Calculated properties

crystal & space group & case & functional & spin density integrated over the atom's Voronoi cell [electrons] \\
\hline
diamond cubic Si & Fd-3m & interstitial vanadium (V, which isn't a vacancy), charge +2, spin 3/2, about Td symmetry, nucleus: Si with 4 Si at 2.34 to 2.35 Å, 4.82 Å from the atom with the most spin, mean of 4 alike & PBEsol on HSE06 geometries & 0.021 \\